crystal	space group	method	remark	ΔEf [eV atom⁻¹]
GaPt2Ti	No. 194	PET-MAD-S 1.6 (machine-learned potential)	-	-0.89
CsAsS2	No. 166	HSE06	-	-0.43
In3BP3Sb	No. 156	TPSS	doubtful: it includes the strain energy of another functional's geometry	0.25
zirconium monoboride	No. 63	revTPSS	doubtful: it includes the strain energy of another functional's geometry	-0.77